Calculated properties

With PBEsol, we obtain for Ta2O5 (Pmmn) a directionally averaged hole effective mass (harmonic mean) of 2.167 m0. With PBEsol, we obtain for LaLuSi₂O₇ (C2) an average volume per atom of 13 Å^3/atom.